DFT results

Q: What does rSCAN give for a sheet of MoReSe4?
A: The work function is 4.5 eV.